Computed values

At the r²SCAN+rVV10 level, Cs2PbCl2F2 in I4/mmm, tetragonal shows a shear modulus of 11 GPa and a Young's modulus of 30 GPa.